Computed values

HSE06 at r²SCAN's lattice predicts that a Ti dopant on a Si site adjacent to a N interstitial in 4H-SiC [P6_3mc, No. 186] (4H polytype, charge 0, Cs symmetry, local vibrational mode: the 2nd highest of 2, mostly of atoms other than the defect's N, in a phonon gap) (remark: its lab check passed, but had no case like this) has a harm. freq. of 686 1/cm.
r2SCAN predicts that an O atom (bonded to 1 Ga and 2 Zn; 3.30 Å from the defect) at interstitial H (charge -1; as H on metal; nearest metals Ga at 1.7 Å, Zn at 2.2 Å, In at 2.2 Å, Zn at 2.8 Å and In at 3.1 Å) in amorphous indium gallium zinc oxide with an atomic ratio of In:Ga:Zn = 1:1:2 (remark: such values missed their lab check; a learned potential made the glass; usually not the lowest form at this charge) has a nuclear quadrupole coupling constant C_Q of ¹⁷O of 4.37 MHz and an electric field gradient asymmetry parameter of 0.44.
r2SCAN predicts that an O atom (bonded to 1 Ga and 2 Zn at 1.84 to 2.07 Å) in amorphous Ga-Zn oxide (Ga:Zn = 1:1) (defect-free, quenched sample 7) (remark: such values missed their lab check; a learned potential made the glass) has a nuclear quadrupole coupling constant C_Q of ¹⁷O of 4.17 MHz and an electric field gradient asymmetry parameter of 0.77.
HSE06 gives a Si dopant on a Hf site adjacent to a Sr dopant on a Hf site in ordered Hf0.5Zr0.5O2 [Pc, No. 7] (polar orthorhombic phase, Hf and Zr in alternate (001) planes, charge -1, spin 1/2, about C1 symmetry, nucleus: O with 1 Si at 1.68 Å, 1 Zr at 2.25 Å and 1 Sr at 2.62 Å, 2.07 Å from the atom with the most spin) (remark: this charge is never the stable one) a ¹⁷O isotropic hyperfine coupling constant of -90.4 MHz, an anisotropic ¹⁷O hyperfine coupling constant b (A∥ = a + 2b) of -57.8 MHz, a ¹⁷O CQ of 6.62 MHz, an asymmetry parameter η of 0.20, a net unpaired spin inside the atomic Voronoi polyhedron of 0.346 electrons and a net s-electron spin within the atom's projector augmented-wave sphere of 0.013 electrons.
ωB97X-D3(BJ) predicts that the pre-reaction complex of the gas-phase oxidative addition Ir(acac)(CO) + HBr → IrH(acac)Br(CO) (singlet; acac: acetylacetonate) has a S − ΣS(free reactants) at 298 K, 1 bar of -142.3 J/(mol K) and a sum of Hirshfeld charges on the atoms of the first reactant of -0.25 e.
r²SCAN+rVV10 predicts that ZnS in the flat-layer P6_3/mmc-type hexagonal structure (planarity imposed), 41.7% of cation sites occupied by Cd (zero stress, one Zn28Cd20S48 special quasirandom structure (SQS)) has an average effective coordination number of Zn of 3.5, an average bond length of Zn of 2.334 Å, an average effective coordination number of Cd of 4.2, an average bond length of Cd of 2.561 Å, an average effective coordination number of S of 3.5 and an average bond length of S of 2.409 Å.
HSE06 on r²SCAN geometries gives an O atom (bonded to 1 In, 1 Ga and 1 Zn; 3.29 Å from the defect) at an O vacancy (charge 0; the missing O was bonded to 1 In, 1 Ga and 1 Zn; nearest metals Ga at 1.6 Å, Zn at 1.6 Å, In at 1.9 Å, Ga at 3.5 Å and Ga at 3.6 Å) in amorphous InGaZnO4 (cooled at 3 K/ps) (remark: such values missed their lab check; a learned potential made the glass) a nuclear quadrupole coupling constant C_Q of ¹⁷O of 5.20 MHz.
rev-vdW-DF2 gives the band of the antisymmetric N-C stretch of CH3 bonded to N (mixed with the rock of CH3 bonded to N; the higher in wavenumber of 2 such; 3 modes per cell) at the reacting site after the step N-H* + Hf(NMe2)4 → N-Hf(NMe2)3* + HNMe2 on amorphous Si3N4 with 4.3 NH2/nm² and 4.3 NH/nm² (cell area 1.2 nm²) (remark: such values missed their lab check in r2SCAN+rVV10; one small patch, and a learned potential made the glass; the product may have lower forms) an intensity-weighted average harmonic wavenumber of 1130 1/cm.
r²SCAN+rVV10 predicts that an unsupported 6-cation-layer (001) slab cleaved from ferroelectric o-ZrO2 (Pca21) (biaxially strained by -1.5%, bare surfaces, polar axis [001], surface polarity assigned as cut) (remark: not checked against measurements; the film left that phase as it relaxed, and what it became depends on the search) has a surface excess stress per side of the slab, parallel to the 4.99 Å cell axis (negative if compressive) of 1.54 N/m, an excess stress per surface transverse to the 4.99 Å cell edge (positive values tensile) of 6.30 N/m and an excess shear stress per face along the 4.99 Å cell edge (absolute value) of 5.15 N/m.
RPBE on rescaled r²SCAN geometries gives a free-standing wire, 0.77 nm across and running along [110], of Al2Au [Fm-3m, No. 225] (modeled as a periodic Al7Au4 cell of 11 atoms) (remark: not checked against measurements) a per-atom excess energy E_exc vs. bulk (0 K, extra atoms vs. Au metal) of 0.568 eV/atom and a 0 K surface excess energy per nominal area with a metallic Au reservoir for off-stoichiometric atoms of 0.94 J/m2.
r²SCAN+rVV10 gives the etch step *OH + *OH → *O + H2O(g) (H2O forming from OH and a neighbouring OH; once the site has reacted with 2 HBr) on clean (10-10) face of ZnO in the wurtzite structure (1.34 nm² surface cell) a change in the slab's outward dipole per simulation cell on going from the unreacted surface to the saddle point of -0.12 e Å, a position of the slab's highest occupied electronic level after the step and loss of any gaseous product (vacuum level set to zero) of -6.16 eV, a position of the slab's lowest empty electronic level after the step and loss of any gaseous product (vacuum level set to zero) of -4.90 eV and a Δμ⊥ per cell (outward positive, post-step minus pre-step surface, any gas product gone) of -0.07 e Å.
r²SCAN + T-matrix gives a W dopant on a B site in c-BP (neutral charge state with 1 unpaired electron) (remark: not checked against measurements; leaves out scattering by the defect's spin or reorientation; rough, as its electronic state depends on the k-points; the force constants are rough; sensitive to a small gap between the defect's levels) a minimum resonant phonon-scattering frequency, sharp or broad, from the phase shifts δ(ω) of 2.9 THz.
r²SCAN-D4//ωB97X-D3(BJ) gives the gas-phase abstraction SiH(N(CH3)2)3 + CH3 → SiH(N(CH2)(CH3))(N(CH3)2)2 + CH4 (remark: the same calculation in ωB97M-V missed its lab check on activation energies) a ΔH‡(298 K) relative to separated reactants on the doublet surface of 15.1 kJ mol⁻¹.
r²SCAN ΔSCF gives S on a lattice site adjacent to S on a lattice site in cubic diamond (C) (charge +2, atom: S with 3 C at 1.66 Å and 1 S at 2.22 Å, part of the defect) (remark: such values missed their lab check, which had only other elements; one k-point can split like atoms by about 0.3 eV) a S 2p core-level shift with respect to S_C in the +2 charge state of -3.35 eV, an initial-state S 2p binding-energy shift with respect to the S_C defect with charge +2 of -3.38 eV and a final-state contribution to the S 2p core-level shift relative to S on the C site in charge state +2 of 0.03 eV.
PBE0-D3(BJ)//ωB97X-D3(BJ) gives the gas-phase ion-pair formation e⁻ + GaCl(NMe2) → GaCl⁻ + NMe2⁺ (rearranged) + e⁻ (remark: not checked against measurements) an Eth (thermochemical, 0 K) of 6.43 eV.
HSE06 on r²SCAN geometries gives an O atom (bonded to 2 Ga and 1 Zn; 3.19 Å from the defect) at an O vacancy with one H 2.9 Å away (charge -1; as H on metal; the missing O was bonded to 3 Ga; the metals nearest to the vacant site are Ga at 1.5 Å, Ga at 1.6 Å, Ga at 2.1 Å, Ga at 3.1 Å and Ga at 3.5 Å) in amorphous oxide of Ga and Zn in the atomic ratio 5:1 (remark: such values missed their lab check; a learned potential made the glass; metals trap two of the electrons) a nuclear quadrupole coupling constant C_Q of ¹⁷O of 4.85 MHz.
PBE0-D3(BJ) on r²SCAN+rVV10 geometries predicts that the reaction Mg-O + NH3 → Mg-NH2 + H-O of one molecule with one Mg-O bond in vitreous MgSiO3 (at a representative 2.19 Å Mg–O bond, with the attacked Mg coordinated by 6 O, and the leaving O by 1 Si and 3 Mg at 90°, 90° and 99° to that bond) (remark: barely checked against measurements; a learned potential made the glass; other bonds change too; probably about 0.2 eV too low, to judge by coupled cluster on molecules; the search is unsure in glasses with a metal; includes the molecule's move from another atom, where it may react more easily; leaves out any barrier to the bond's final parting; a higher saddle may lie on the way) has a barrier height from the molecule's lowest-energy configuration adjacent to the bond of 2.97 eV.
r²SCAN+rVV10 on rescaled r²SCAN geometries gives a N interstitial in NbC [Fm-3m, No. 225] (in equilibrium with NH3 and H2 at 1 bar each, compound phases excluded) (remark: not checked against measurements; the defect's cell may have distorted, which slightly raises its energy) a log10 of the equilibrium concentration of dissolved N in atoms per host atom at 100 °C of -55.2, a log10 of the equilibrium concentration of dissolved N in atoms per host atom at 400 °C of -29.4 and a log10 of the equilibrium concentration of dissolved N in atoms per host atom at 800 °C of -17.3.
HSE06 predicts that a Zn dopant on a Ti site in rutile TiO2 [P4_2/mnm, No. 136] (charge -1, spin 1/2, about Cs symmetry, nucleus: O with 3 Ti at 1.91 to 2.04 Å, 2.77 Å from the atom with the most spin, mean of 2 alike) (remark: this charge is never the stable one) has a ¹⁷O A-tensor eigenvalue of smallest magnitude of 0.15 MHz, a ¹⁷O A-tensor eigenvalue of intermediate magnitude of 0.21 MHz, a ¹⁷O principal hyperfine coupling constant (largest in magnitude) of -9.58 MHz and an A_iso^core(¹⁷O) of 2.59 MHz.
RPBE//rev-vdW-DF2 gives Mo(CH3C(O)CHC(CH2)O)(acac) adsorbed on Mo(111) (acac: acetylacetonate) (remark: the same calculation in rev-vdW-DF2 missed its lab check) a reaction energy to form it from solid molybdenum and gaseous CH4, H2O and H2 of 10.28 eV.
harmonic transition-state theory on optB88-vdW//rev-vdW-DF2 gives the reaction Pt(CH3)3(Cp)* → Pt(CH3)3* + (Cp)* on Si-terminated PtSi(011) (axes b < a < c) precovered with 2.5 H per nm² (surface cell area 1.58 nm²) (remark: the same calculation in rev-vdW-DF2 missed its lab check on clean surfaces' barriers; the path may rise further; only an estimate, as no saddle converged; may be too fast, as any rise to the separated fragments isn't counted) a 200 °C forward rate constant, log10(k/s⁻¹) of 10.2, a 300 °C forward rate constant, log10(k/s⁻¹) of 10.6 and a 400 °C forward rate constant, log10(k/s⁻¹) of 10.9.
r²SCAN ΔSCF gives a Mg dopant on a Hf site adjacent to an Y dopant on a Hf site in monoclinic HfO2 (charge -1, atom: O with 1 O at 1.50 Å, 1 Mg at 2.08 Å, 1 Hf at 2.21 Å and 1 Y at 2.85 Å, 2.1 Å from the defect) (remark: such values missed their lab check; less sure, as charge may have moved towards the hole) an O 1s binding energy shift with respect to the corresponding site in the pristine bulk of 2.02 eV, an O 1s core-level binding energy shift relative to the average over O sites in the perfect crystal of 1.77 eV and a final-state contribution to the O 1s core-level shift relative to the same site in the perfect crystal of 0.12 eV.
r²SCAN+rVV10 gives the reaction BCl3 → BCl2* + Cl* (dissociative adsorption) on Al(111) surface, no adsorbates or surface termination groups (1.10 nm² surface cell) (remark: this method missed its lab check on barriers) an energy barrier measured from the adsorbed state of 0.06 eV, a transition-state energy relative to the separated reactants of -0.45 eV, a reverse activation barrier Ea(rev) of 0.13 eV and an overall barrier height, largest energy difference between any state and a later, higher one of 0.06 eV.
r²SCAN ΔSCF on r²SCAN+rVV10 geometries gives a surface Cu atom (bonded to 9 Cu, and to Sn of the adsorbate; level with the adsorbate-free surface's top heavy atom; one of 2 alike) beside intact adsorbed Sn(NMe2)4 on adsorbate-free Cu (111) facet (at a coverage of 0.67/nm²) (remark: its lab check passed, but had no case like this; partly dissociated, with a bond stretched by over 18%; at best metastable, as a reacted form is lower) a Cu 2p3/2 binding energy (referenced to the Fermi level, calibrated to one measured line) of 932.78 eV, a Cu 2p3/2 chemical shift referenced to the substrate's own Cu 2p3/2 line of -0.02 eV, a Cu 2p3/2 CLS in the initial-state approximation, relative to the substrate peak of -0.10 eV and a core-hole screening contribution to the Cu 2p3/2 BE shift relative to the substrate signal of 0.08 eV.
r2SCAN predicts that an O atom (bonded to 1 In, 1 Ga and 1 Zn at 1.83 to 2.03 Å) in amorphous indium gallium zinc oxide with an atomic ratio of In:Ga:Zn = 3:2:1 (pristine structure from quench run 7) (remark: such values missed their lab check; a learned potential made the glass) has a nuclear quadrupole coupling constant C_Q of ¹⁷O of 5.42 MHz and an electric field gradient asymmetry parameter of 0.61.
r2SCAN predicts that Ti impurity in Hf [P6_3/mmc, No. 194] (remark: this method missed its lab check on differences between solutes) has an equilibrium Ea for diffusion via vacancies, from the ground-state site of 3.43 eV.
LDA on PBEsol geometries gives randomly distributed substitutional B on Al sites in AlNi [Pm-3m, No. 221] (concentration 12% on the aluminum sublattice, 6.1 per 100 sites overall) (remark: many defects may have changed form on relaxing) a N(EF) of 0.37 states/(eV atom).
HSE06 predicts that a V_Ge center in the near-interface region of SiO2-on-Si0.75Ge0.25(001) with Si0.75Ge0.25 strained in plane to Si (6.1 Å into Si0.75Ge0.25 from interface no. 2, site having 1 Ge and 3 Si atoms as bonding partners) (remark: one site in one model; a nearby site is lower; a lower state of another sort isn't counted; not converged with the cell's size; this method missed its lab check; includes rebonding) has a vertical transition level relative to the valence band maximum of Si0.75Ge0.25, q = -1 → -2 of 1.05 eV, a Franck-Condon shift in the final state of the -1 → -2 charge transition of 0.30 eV, a vertical transition level relative to the valence band maximum of Si0.75Ge0.25, q = -2 → -1 of 0.47 eV, a Franck-Condon shift in the final state of the -2 → -1 charge transition of 0.28 eV and a total mass-weighted displacement, -1/-2 of 8.2 amu^½ Å.
PBE0-D3(BJ)//ωB97X-D3(BJ) predicts that the gas-phase reaction MoH2Cp2 + Si(OOH)(OSiH3)3 → MoH(OOSi(OSiH3)3)Cp2 + H2 (second reactant: a molecular model of a hydroperoxide; surface modeled: silica) (remark: not checked against measurements) has a ΔHr(T = 298 K) of -32.9 kJ mol⁻¹.
LDA predicts that wurtzite AlN with B on 8.33% of the cation sites and Gd on 8.33% of the cation sites (stress-free, one quasi-random Al40B4Gd4N48 cell, lowest unconstrained path found for polarization reversal in 48 formula units) (remark: not checked against measurements) has an energy barrier to polarisation reversal, ΔEb of 75.8 meV per formula unit.
HSE06 ΔSCF on r²SCAN+rVV10 geometries predicts that an O atom (bonded to C and Zr; one of 4 alike) of intact adsorbed Zr(OiPr)4 on α-cristobalite SiO2(101) with 4.9 single silanols per nm² (coverage 0.61 per nm²) (remark: not checked against measurements; at best metastable, as a reacted form is lower) has a core-level O 1s binding-energy shift (relative to O bonded to C and Zr in gaseous Zr(OiPr)4) of -0.17 eV.
PBEsol gives S diffusion along the coincidence interface of Cu(111) with Ta-terminated trigonal Ta2N(0001) (13:9 lattice match, 13.9° rotation, strains of -1.2% and -1.2% in Ta2N) (remark: the same calculation in r2SCAN missed its lab check; an idealized interface) an activation energy Q for diffusion parallel to [-101], incl. any defect formation of 1.62 eV, an activation energy Q for diffusion parallel to [1-21], incl. any defect formation of 1.62 eV, an activation energy difference relative to bulk diffusion, along the easiest direction of 0.00 eV and an effective boundary activation energy with segregation, Qgb + E_seg, minus the bulk activation energy (lowest-Q direction) of -0.95 eV.